Calculated properties

Formula & Case & Method & Net spin on the atom (in its Voronoi cell) [electrons] & Net s spin on the atom (in its PAW sphere) [electrons] & Net d spin on the atom (in its PAW sphere) [electrons] \\
\hline
monoclinic hafnium dioxide & pair made of La substituting for Hf and Ta substituting for Hf, charge -1, spin 1/2, about C1 symmetry, nucleus: Hf with 7 O at 2.05 to 2.23 Å, 3.39 Å from the atom with the most spin & HSE06 & 0.008 & 0.001 & 0.007 \\